Calculated properties

| Crystal | System | Method | Remark | ⁶⁷Zn quadrupolar coupling constant C_Q [MHz] |
|---|---|---|---|---|
| low-density amorphous InGaZnO4 (4.75 g/cm³) | Zn atom (bonded to 4 O and 1 H; to 5 O without the defect; 1.92 Å from the defect) at an O vacancy holding two H (charge +2; as one H on metal and a hydroxyl; the missing O was bonded to 2 In, 1 Ga and 1 Zn; nearest metals Zn at 2.0 Å, Ga at 2.1 Å, In at 2.6 Å, In at 2.7 Å and Ga at 3.3 Å) | HSE06 on r²SCAN geometries | such values missed their lab check; a learned potential made the glass | -11.5 |